First-principles data

We ran HSE06+D3 on Cu3Sn4Se2I7 in P3m1 and found that its volume is 30.5 Å3/atom. When Sc5S6 in C2/m is calculated with DFT-r2SCAN, the volume is 19.1 Å3/atom.